First-principles data

PBEsol gives a (0001) slab of epsilon-iron (21.1 Å thick) (remark: doubtful) a mean distance to the nearest neighbour of 2.358 Å, a distance between the film's outermost nuclei of 19.09 Å and a shortest distance between two atoms of 2.324 Å.
PBEsol predicts that a (001) slab of B27 titanium monosilicide (9.9 Å thick) has a mean distance to the nearest neighbour of 2.449 Å, a distance between the film's outermost nuclei of 9.115 Å and a shortest distance between two atoms of 2.367 Å.
LDA predicts that a (11$\bar{2}$0) slab of cobalt nickel silicide CoNiSi$_{4}$ (#166) (3.7 Å thick) has a mean distance to the nearest neighbour of 2.263 Å, a distance between the film's outermost nuclei of 2.021 Å and a shortest distance between two atoms of 2.248 Å.
PBEsol predicts that the (100) surface of HgGeSe2 (Pmn21) (9.8 Å film) has a mean distance to the nearest neighbour of 2.443 Å, a distance between the film's outermost nuclei of 8.842 Å and a shortest distance between two atoms of 2.287 Å.
LDA gives a (11$\bar{2}$0)-cut slab of sodium yttrium fluoride (approx. thickness: 8 Å, orientation: {110} (parent cubic basis), substitution: Tl for outermost Y) a mean distance to the nearest neighbour of 2.173 Å, a height between the outermost atoms of 6.033 Å and a distance from a replaced site to the nearest atom of the rest of the film of 2.037 Å.
PBE predicts that a (001) slab of body-centered cubic gold (8.3 Å thick) has a mean distance to the nearest neighbour of 2.835 Å, a distance between the film's outermost nuclei of 6.469 Å and a shortest distance between two atoms of 2.825 Å.
r2SCAN predicts that a (110) slab of chalcopyrite BeSnAs$_{2}$ (4.0 Å thick) has a mean distance to the nearest neighbour of 2.294 Å, a distance between the film's outermost nuclei of 2.498 Å and a shortest distance between two atoms of 2.191 Å.
PBEsol gives the (010) surface of ZrGeO4 (Cmmm) (10.0 Å film) a mean distance to the nearest neighbour of 1.947 Å, a distance between the film's outermost nuclei of 9.185 Å and a shortest distance between two atoms of 1.860 Å.